ωB97M-V//r2SCAN+rVV10 gives the reaction Si-H* + Ru(dmbd)(CO)3 → Si-Ru(CO)3(dmbd·H)* (Ru(dmbd)(CO)3 = tricarbonyl(2,3-dimethylbutadiene)ruthenium) on Si0.5Ge0.5(100)-(2×1), with one H on each dimer atom (1.22 nm² cell) (remark: r2SCAN+rVV10 missed its lab check on barriers; one random arrangement of the alloy; the saddle may be that of another motion) a transition-state energy relative to the adsorbed state of 1.56 eV and a TS energy relative to separated reactants of 0.86 eV.
rev-vdW-DF2//r2SCAN+rVV10 gives the reaction Mo(CO)6 → Mo(CO)5* + CO* at a full inhibitor layer of pyridine (bound by pyridine → C5H4N* + ½ H2; 4.5 per nm²), less one molecule per cell, on bare (100) face of TiN (slab cell with a surface area of 1.78 nm²) (remark: not checked against measurements; its electronic state is in doubt) a transition-state energy relative to the adsorbed state of 1.34 eV.
r2SCAN+rVV10 gives the reaction [C6H5N]H* + Ru(EtCp)2 → [C6H5N]Ru(EtCp)* + EtCpH (Ru(EtCp)2 = bis(ethylcyclopentadienyl)ruthenium) at a full inhibitor layer of aniline (bound by aniline → C6H6N* + ½ H2; 3.3 per nm²) on bare Ru(10-10) (0.92 nm² cell) (remark: not checked against measurements; a spectator ligand has slipped on or left its metal; an unconfirmed saddle; crowded by its periodic images; r2SCAN+rVV10's magnetism here may be an artefact) a transition-state energy relative to the adsorbed state of 3.47 eV.
r2SCAN+rVV10 predicts that the reaction C8H20NSi* → CH2* + C7H18NSi* at a full inhibitor layer of butyl(dimethylamino)dimethylsilane (bound by SiMe2(nBu)(NMe2) → SiC8H20N* + ½ H2; 2.0 per nm²) on bare (110) face of tungsten (slab cell with a surface area of 1.48 nm²) (remark: this method missed its lab check on layers' densities and losses) has an activation energy of 0.14 eV.